First-principles data

α-Ga4GeO8
functional: derived from HSE06 and from an estimate of the branch point (r2SCAN)
shifted height of the branch point above the conduction-band bottom: -0.61 eV

Ba2GeTe2Se2 in No. 11
functional: derived from HSE06 and from an estimate of the branch point (r2SCAN+rVV10)
shifted height of the branch point above the conduction-band bottom: -0.585 eV

orthorhombic barium digermanide
functional: derived from HSE06 and from an estimate of the branch point (r2SCAN+rVV10)
shifted height of the branch point above the conduction-band bottom: -0.682 eV

forsterite (dimagnesium silicate) in No. 62
functional: derived from HSE06 and from an estimate of the branch point (r2SCAN)
shifted height of the branch point above the conduction-band bottom: -2.016 eV